* Cu substituting for Al at the Σ5 (310)[001] symmetric tilt grain boundary in RuAl with the CsCl structure, 0.84 nm² per solute atom: DFT (PBEsol) (remark: not checked against measurements) lowest segregation energy, referenced to a substitutional site in bulk RuAl (negative values favour segregation) -0.82 eV